First-principles data

optB88-vdW//rev-vdW-DF2 run on BCl2/Rh(211) (remark: the same calculation in rev-vdW-DF2 missed its lab check; some starts fell apart, so it may be short-lived) finished: E_form (ref. HCl(g), BH3(g), H2(g)) = -3.44 eV